Calculated properties

According to WC, LuGaO3 (R-3c) has a hole conductivity effective mass (directional harmonic mean) of 0.939 m_0.